First-principles data

[r²SCAN+rVV10] β2 phase of the otherwise clean GaAs(001)-(2×4) surface, reaction Ga(CH3)2* → GaCH3* + CH3* (decomposition of an adsorbed fragment; the group's CH3 moves to a surface Ga atom that is two bonds from its site, and its Ga atom bonds to a surface As atom that is bonded to its site) at a threefold atom at the trench's edge and the dimer atom that it bears (Ga-CH3 and As-Ga(CH3)2), 2.55 nm² cell (remark: the surface rearranged as it relaxed): r(C-Ga), bond formed, in the product geometry = 1.96 Å, r(Ga-As), bond formed, in the product geometry = 2.38 Å